First-principles data

BaYbMg4Bi4 in C2/m / SevenNet-0 (machine-learned potential) / formation energy per atom: -0.57 eV per atom
MoS$_{3}$SeSn in P3m1 / PBE+D3(BJ) / formation energy per atom: -0.47 eV per atom